| crystal | symmetry | case | theory | Θ_D (elastic) [K] |
|---|---|---|---|---|
| Zr2Ir3Ni3 | Pmmm | - | MACE-MPA-0 (machine-learned potential) | 396.9 |
| Ta6FeRu | Amm2 | 1 + 1 superlattice | PET-OMat-S (machine-learned potential) | 269.4 |
| Rb2Zn2AsP | P-3m1 | 2 + 2 superlattice | DFT-PBEsol | 269.4 |
| ZrTaV4 | F-43m | (1,1) superlattice | PET-MAD-S 1.6 (machine-learned potential) | 303.4 |
| KNaCu2TeSe | P3m1 | (1,1) superlattice | DFT-r2SCAN | 253.7 |
| ZrTaC2 | R-3m | (2,2) superlattice | DFT-r2SCAN | 646.0 |
| Ti2In | Cmcm | - | PET-OMat-S (machine-learned potential) | 321.1 |
| Hf3Ti3Al2 | Pmm2 | (1,1) superlattice | MACE-MPA-0 (machine-learned potential) | 318.1 |
| Ti6TeS | Amm2 | (1,1) superlattice | PET-OMAD-S (machine-learned potential) | 348.8 |
| Cu2C2N2SeS | P3m1 | 1 + 1 superlattice | MACE-MPA-0 (machine-learned potential) | 242.7 |
| NiPtGe4 | P21212 | (2,2) superlattice | DFT-PBEsol | 317.1 |
| GaBiAl2O6 | R3 | 1 + 1 superlattice | MACE-MPA-0 (machine-learned potential) | 520.1 |